Simulation summary

1. CoAg3Zn4 [P4/mmm], (110)-oriented surface, 6.0 Å slab: GGA-PBEsol spin polarization P close to the Fermi level -39.09 %, max. atomic spin moment ms 1.167 μB
2. cubic spinel MgV2O4, Ca substitutional on vanadium, 12.5% Ca-doped: r²SCAN (remark: not the ground state) spin polarization P close to the Fermi level 99.94 %, total spin moment ms of the cell 13 μB, max. atomic spin moment ms 1.569 μB
3. RuCo2Al3 [P4/mmm], (110)-oriented surface, 4.1 Å slab: HSE spin polarization P close to the Fermi level 31.95 %
4. Hg2CuTi-type Mn2CoGe, (110)-oriented surface, 8.0 Å slab: vdW-DF-cx (remark: doubtful: the run may have ended in a false, metastable or unconverged electronic or spin state) spin polarization P close to the Fermi level -2.23 %